compound; system; method; remark; binding energy per atom against isolated adatoms (positive if bound) [eV]; energy to detach one atom as an isolated adatom [eV]; binding energy per atom against free atoms (positive if bound) [eV]
Sn_2/β-Si3N4(10-10), NH2 density 4.5 nm⁻², NH density 4.5 nm⁻²; lowest-energy structure found, unreacted with the surface; HSE06+D3(BJ)//r2SCAN+rVV10; "the same calculation in r2SCAN+rVV10 missed its lab check; may include a change of the surface itself"; 0.68; 1.36; 2.21